With HSE, we obtain for Ta3TiVC5 (I4mm) a density of states within about 0.2 eV of the Fermi energy of 0.324 states/eV per atom.

With GGA-PBEsol, we obtain for Ca₄MgCdP₂As₂ (Cm) a formation energy from the elements of -1.01 eV atom⁻¹.